Computed values

formula	space group	method	mean atomic volume [Å^3/atom]
Ta2TcRhAs2	P21/m	DFT (PBEsol)	15
ThRuSi	P4/nmm	r2SCAN meta-GGA	21